{"compound": "substitutional Ta at the Ti site 1.8 Å below the Si-terminated C54-TiSi2(111) surface", "system": "unit cell with a < b < c", "method": "rev-vdW-DF2", "remark": "the clean surface is partly reconstructed", "height of Ta above the clean surface's top atoms [Å]": -1.79, "displacement of Ta from the lattice site [Å]": 0.03, "distance from Ta to the nearest Si [Å]": 2.62, "distance from Ta to the nearest Ti [Å]": 3.13, "Bader charge of Ta [e]": 0.82, "largest displacement of a host atom [Å]": 0.05}
{"compound": "Ta in place of one Rh atom 4.5 Å below the stepped Rh(211) surface", "method": "rev-vdW-DF2", "height of Ta above the clean surface's top atoms [Å]": -4.53, "displacement of Ta from the lattice site [Å]": 0.02, "distance from Ta to the nearest Rh [Å]": 2.68, "Bader charge of Ta [e]": 1.44, "largest displacement of a host atom [Å]": 0.06}